DFT results

| formula | symmetry | case | lab value | theory | remark | result |
|---|---|---|---|---|---|---|
| hexagonal V₁₃O₃₁ | P6̄, no. 174 | - | - | r2SCAN+D4 | - | computed bandgap energy 0.00 eV |
| orthorhombic HoSc₇Se₂ | Pma2, no. 28 | - | - | r²SCAN | 4f moments left out; the magnetic order is undecided | net magnetization 0.00 μB/atom |
| orthorhombic Mg₃AsN | Imma, no. 74 | - | - | r²SCAN | - | volume per atom 14.8 Å³ per atom |
| rhombohedral Zr₃Pt₂C₂ | R3̄m, no. 166 | - | - | r²SCAN | - | net magnetization 0.00 μB/atom |
| monoclinic Ta₂SiO₇ | C2/c, no. 15 | H interstitial defect (Hᵢ) | - | the study of a defect in DD-RSH-CAM (with r2SCAN's lattice and size correction) | - | DD-RSH-CAM donor transition level below the conduction band minimum 1.13 eV; defect acceptor level above the VBM (DD-RSH-CAM) 5.47 eV; depth of the deepest CTL from the closest band edge (DD-RSH-CAM functional) 1.13 eV; formation energy of interstitial H⁺ with the Fermi level at the valence band maximum (DD-RSH-CAM, H₂ gas reference) -3.74 eV |
| orthorhombic BaIrIn₄ | Pmma, no. 51 | (012) facet | - | r²SCAN | - | WF 3.62 eV |
| orthorhombic ordered Hf₀.₅Zr₀.₅O₂ | Pban, no. 50 | - | - | HSE | - | net magnetization 0.00 μB/atom |
| CuAl5O9 | P-3 | - | - | r²SCAN | - | E_form -2.83 eV/atom |
| rhombohedral AlGeTe | R3̄m, no. 166 | - | - | vdW-DF3-opt2 | - | volume per atom 28.2 Å³ per atom |
| tetragonal RaMgGe | P4/nmm, no. 129 | - | - | r²SCAN | - | E_form -0.54 eV/atom |
| monoclinic Zr₈C₃Se₆ | P2₁/m, no. 11 | - | - | r²SCAN | - | E_form -1.32 eV/atom |
| Bi4Si3S12 | I-43d | - | - | r2SCAN+rVV10 | - | volume per atom 24.6 Å³ per atom |
| NbO-type WN | - | - | - | r²SCAN | - | net magnetization 0.00 μB/atom |
| rhombohedral Hf₃Ti₄Nb₉Ge₈C₁₂ | R3m, no. 160 | - | - | r²SCAN | - | shear modulus G 104 GPa; tensile modulus 264 GPa |
| HoCoSi | Pnma | (101) surface | - | r²SCAN | - | non-dissociative CH₄ adsorption energy with the r2SCAN functional -0.29 eV |
| triclinic Si₂Sb₂H₇ | P1̄, no. 2 | - | - | r²SCAN | - | shear modulus G 3 GPa; tensile modulus 6 GPa |
| trigonal W₈Se₁₁S₁₄ | P3̄, no. 147 | - | - | r2SCAN+rVV10 | - | bulk modulus B 43 GPa |
| tetragonal Rb₃Mg₂ICl₆ | I4/mmm, no. 139 | - | - | r2SCAN+rVV10 | - | mass per unit volume 3.12 g/cm3; energy above the lowest-energy combination of other phases 37 meV per atom; energy of cohesion 3.46 eV/atom |
| monoclinic Tl₂Sr₃Mn₄O₁₂ | C2/m, no. 12 | - | - | r²SCAN | - | shear modulus G 27 GPa; tensile modulus 72 GPa |
| cubic Rh₃Sn | Pm3̄m, no. 221 | - | - | r²SCAN | - | shear modulus G 73 GPa; tensile modulus 197 GPa |
| AcCuAs2 | I4/mmm | - | - | r2SCAN+rVV10 | - | mass per unit volume 8.26 g/cm3; energy of cohesion 4.47 eV/atom; density of states at the Fermi level 0.228 per eV per atom |
| WRu2Ir | P4/mmm | - | - | r²SCAN | - | volume per atom 14.2 Å³ per atom |
| wurtzite MgSe | P63mc | (21-30) surface | - | r²SCAN | - | surface formation energy 0.52 J m-2 |
| orthorhombic AcAsS | Pnma, no. 62 | (001) facet | - | r²SCAN | - | valence band maximum below the vacuum level 4.94 eV |
| Gd2Si2O7 | C2/m | - | Gd2Si2O7 (phase not stated): density 5.34 g/cm³ | r2SCANh | - | computed lowest direct bandgap 6.10 eV; mass per unit volume 5.44 g/cm3; energy above the lowest-energy combination of other phases 9 meV per atom |
| Ni2AsTe2 | P63/mmc | - | - | r²SCAN | - | bulk modulus B 32 GPa |
| orthorhombic Nb₃W₂SiB₂ | Fmm2, no. 42 | - | - | r²SCAN | - | net magnetization 0.00 μB/atom |
| hexagonal CaO | P6₃/mmc, no. 194 | (213̄0) facet | CaO (Fm-3m): mean surface energy 1.31 J/m² (heat of solution) | r²SCAN | - | surface formation energy 1.30 J m-2 |
| tetragonal Cu₂VO₄ | I4₁/amd, no. 141 | - | - | r2SCAN+U | - | net magnetization 0.14 μB/atom |
| monoclinic K₅Ti₃ON₅ | C2, no. 5 | - | - | r²SCAN | - | computed bandgap energy 2.13 eV |
| monoclinic Ag₂ZrO₃ | C2/m, no. 12 | (100) facet | - | r²SCAN | - | surface formation energy 0.62 J m-2 |
| NdAgCl4 | I41/a | - | - | r2SCAN+rVV10 | - | E_form -2.03 eV/atom |